Calculated properties

MgAl2SnO6 in R32 by CHGNet 0.3.0 (machine-learned potential) -> volume 10 Å³/atom